DFT results

TiCoCuGa (space group #216)
functional: r2SCAN meta-GGA
wavelength (dip in reflectance): 440 nm
reflectance (dip in reflectance): 42 %

MnCo$_2$ (space group #227)
functional: r2SCAN meta-GGA
wavelength (dip in reflectance): 610 nm
reflectance (dip in reflectance): 56 %

BaAgAl$_2$ (space group #63)
functional: r2SCAN meta-GGA
wavelength (dip in reflectance): 540 nm
reflectance (dip in reflectance): 46 %

B2 LuIr (space group #221)
functional: r2SCAN meta-GGA
wavelength (dip in reflectance): 430 nm
reflectance (dip in reflectance): 21 %

Sr$_3$CaNi (space group #221)
functional: r2SCAN meta-GGA
wavelength (dip in reflectance): 460 nm
reflectance (dip in reflectance): 45 %

NbRhTe5 (space group Cmcm)
functional: r2SCAN+rVV10
wavelength (dip in reflectance): 600 nm
reflectance (dip in reflectance): 41 %

ThGa$_2$ (space group #191)
functional: r2SCAN meta-GGA
wavelength (dip in reflectance): 480 nm
reflectance (dip in reflectance): 47 %

SrYCuSi3 (space group Fmmm)
functional: r2SCAN meta-GGA
wavelength (dip in reflectance): 450 nm
reflectance (dip in reflectance): 40 %